Simulation summary

GGA-PBEsol predicts that atomic site-swapping disorder in CuAl (No. 12) (S_LRO = 0.90, versus 1 for the ordered crystal and 0 for random site occupancy) has a ρ of 5.49 g/cc and a (V − V_perfect)/V_perfect at equal number of lattice sites (uncertainty ≥ 0.5 pp) of 0.6 %. rev-vdW-DF2 predicts that solid Sn(NO3)4 (molecular crystal, space group P21/c, 4 formula units per primitive cell) has a density of 2.655 g/cc, a lattice parameter (unique axis) of 13.799 Å and a wavenumber of the lowest-lying optical phonon at the Brillouin zone center of 20 1/cm. r²SCAN+rVV10 gives Gd-doped tetragonal (P42/nmc) Hf0.5Zr0.5O2 with Gd on 6.25% of cation sites and compensating vacancies on 1.56% of O sites (in-plane lattice fixed to the polar phase's (111) plane at -1% biaxial strain, most stable orientation of this phase, one Hf15Zr15Gd2O63 special quasirandom structure) (remark: the tetragonal cell is distorted, and is tetragonal only on average) a mass density of 8.298 g/cc and an ω_eff of the polar phonons of 204 1/cm. rev-vdW-DF2 predicts that solid Al(OtBu)3(C2H7N) (C2H7N has SMILES CNC) (disordered molecular solid treated as ordered, P21/c symmetry, primitive cell of 4 formula units, packing assumed from the corresponding gallium compound) has a density of 1.070 g/cc and a lattice parameter (unique axis) of 12.545 Å. r²SCAN+rVV10 gives Ge-doped tetragonal ZrO2 (P42/nmc) with 6.25% of the cation sites substituted (in-plane lattice fixed to the polar phase's (111) plane at -1% biaxial strain, most stable orientation of this phase, one Zr30Ge2O64 special quasirandom structure) a mass density of 6.046 g/cc and an ω_eff of the polar phonons of 211 1/cm. r²SCAN+rVV10 gives polar orthorhombic (Pca21) HfO2 ((111) film at +3% biaxial strain) a mass density of 10.198 g/cc and an ω_eff of the polar phonons of 272 1/cm. GGA-PBEsol gives Si lattice sites left vacant at random in dinickel silicide (No. 62) (Si-site fraction 9%, overall site fraction 3.1/100) a ρ of 7.60 g/cc and a (V − V_perfect)/V_perfect at equal number of lattice sites (uncertainty ≥ 0.5 pp) of -1.7 %. r²SCAN+rVV10 predicts that ZrO2 with the monoclinic P21/c structure, Sb acceptors on 18.8% of the cation sublattice, O-site vacancies (4.69%) providing charge compensation (fully relaxed, single Zr26Sb6O61 SQS) has a mass density of 5.840 g/cc and an ω_eff of the polar phonons of 312 1/cm. rev-vdW-DF2 gives solid Ga(py)I3 (molecular crystal, space group P-1, Z = 2 in the primitive cell) a density of 3.138 g/cc and a wavenumber of the lowest-lying optical phonon at the Brillouin zone center of 19 1/cm. r²SCAN+rVV10 gives polar orthorhombic (Pca21) Hf0.5Zr0.5O2 with Ge on 6.25% of the cation sites ((111) film, 0% biaxial strain, one Hf15Zr15Ge2O64 SQS) a mass density of 8.105 g/cc and an ω_eff of the polar phonons of 297 1/cm. rev-vdW-DF2 gives solid Hf2(hmds)2(NMe2)4Cl2 (molecular crystal, space group C2/c, 2 formula units per primitive cell) a density of 1.679 g/cc and a lattice parameter (unique axis) of 10.282 Å. r²SCAN+rVV10 gives wurtzite AlN with Zn on 16.7% of the cation sites and Ti on 16.7% of the cation sites ((0001) film at -3% biaxial strain, one quasi-random Al32Zn8Ti8N48 cell) a mass density of 4.027 g/cc, an ω_eff,⊥ of the polar phonons (⊥ c) of 648 1/cm and a c-axis effective polar phonon wavenumber of 593 1/cm. r²SCAN+rVV10 gives Hf0.5Zr0.5O2 with the monoclinic P21/c structure, Zn acceptors on 3.12% of the cation sublattice, O-site vacancies (1.56%) providing charge compensation (in-plane lattice fixed to the polar phase's (001) plane at +2% biaxial strain, most stable orientation of this phase, one Zr16Hf15ZnO63 special quasirandom structure) a mass density of 7.773 g/cc and an ω_eff of the polar phonons of 346 1/cm. r²SCAN+rVV10 gives polar orthorhombic (Pca21) HfO2 with Y on 18.8% of the cation sites and compensating vacancies on 4.69% of the O sites (stress-free, one quasi-random Hf26Y6O61 cell) (remark: the polar phase is strongly distorted) a mass density of 9.398 g/cc and an ω_eff of the polar phonons of 269 1/cm. r²SCAN+rVV10 gives polar orthorhombic (Pca21) HfO2 with Ce on 6.25% of the cation sites ((111) film, -2% biaxial strain, one Hf30Ce2O64 SQS) a mass density of 10.513 g/cc and an ω_eff of the polar phonons of 315 1/cm. rev-vdW-DF2 gives solid Ga(C13H35N3Si3)Cl (C13H35N3Si3 has SMILES C[Si](C)(C)[N-]CCN(CC[N-][Si](C)(C)C)[Si](C)(C)C) (molecular crystal, SG P21/c, 4 f.u./primitive cell, hypothetical packing modeled on the Al analog) a density of 1.285 g/cc and a lattice parameter (unique axis) of 10.148 Å.